First-principles data

1. amorphous SiO2 surface with OH at an areal density of 4.1 nm⁻², C atom (in C5H13O2Si; bonded to 3 H and C) of the adsorbed product of the step O-H* + Si(nPr)(OMe)3 → O-Si(nPr)(OMe)2* + MeOH, adsorbed at an areal density of 0.69/nm²: r²SCAN on r²SCAN+rVV10 geometries (remark: one small patch, and a learned potential made the glass; the surface is metastable, as it has a lower form; the product may have lower forms) ground-state QTAIM charge of C 0.01 e, C Bader charge (core-hole state, incl. hole charge) -1.09 e, ΔN_Bader of the adsorbate (core-hole state minus ground state, overestimates charge transfer) 0.05
2. 0.25 ML O(hcp)/Ru(0001)-(2×2), C atom (in C10H9Ru; bonded to 2 C and Ru, and to 3 Ru of the surface) of the adsorbed product of the step RuCp2 → C10H9Ru* + H* (RuCp2 dissociates at a C-H bond of a ring), adsorbed at an areal density of 0.99/nm²: r²SCAN on r²SCAN+rVV10 geometries (remark: the product may have lower forms) ground-state QTAIM charge of C -0.33 e, C Bader charge (core-hole state, incl. hole charge) -1.05 e, ΔN_Bader of the adsorbate (core-hole state minus ground state, overestimates charge transfer) 0.79